Q: What does r2SCAN+rVV10//rev-vdW-DF2 give for H$_2$_ads → 2 H_ads on Mo(110) ((CH$_3$)$_3$CN precoverage = 2.9 nm⁻²) (periodic surface cell of 1.75 square nanometres) (remark: the same calculation in rev-vdW-DF2 missed its lab check on clean surfaces' barriers)?
A: The activation energy of the reverse reaction from the separately adsorbed products is 1.34 eV and the E$_{TS}$ − E(gas-phase reactant) is -0.42 eV.